First-principles data

Calculations on an In atom (bonded to 5 O; to 6 O without the defect; 2.42 Å from the defect) at an O vacancy (charge +2; the missing O was bonded to 2 In, 1 Ga and 1 Zn; nearest metals Zn at 2.0 Å, In at 2.4 Å, Ga at 2.6 Å, In at 2.8 Å and Zn at 3.2 Å) in a-InGaZnO4 obtained at a quenching rate of 3 K ps⁻¹ with DFT (r2SCAN) (remark: not checked against measurements; a learned potential made the glass; without the cell's charged background, about 0.2 eV higher per unit of positive charge; with the core hole its sign may differ) yield an initial-state In 1s core-level binding energy shift relative to the In average in the defect-free film of 0.06 eV and a ΔEB(In 1s, initial state) with respect to the same site in the defect-free cell of 0.30 eV.